First-principles data

amorphous TiO2 with 4.1 OH per nm², H2O adsorbed on a full inhibitor layer of bis(dimethylamino)dimethylsilane (bound by SiMe2(NMe2)2 + H* → SiC4H12N* + C2H7N; 2.0 per nm²), 1.46 nm² cell, gas at 10 Pa by transition-state theory on r²SCAN+rVV10 (remark: this method missed its lab check on layers' densities and losses; one patch of a glass that a learned potential made) -> base-10 logarithm of the equilibrium fractional coverage of the intact adsorbate at 250 °C, without reactions -5.3
methylated amorphous SiO2 (a model of SiOCH), with 2.8 Si-CH3 and 1.4 OH per nm², (dimethylamino)dimethyl(3,3,3-trifluoropropyl)silane adsorbed, 1.45 nm² cell, gas at 10 Pa by transition-state theory on optB88-vdW//r²SCAN+rVV10 (remark: not checked against measurements; one patch of a glass that a learned potential made; the slab may have a lower form) -> base-10 logarithm of the equilibrium fractional coverage of the intact adsorbate at 250 °C, without reactions -4.4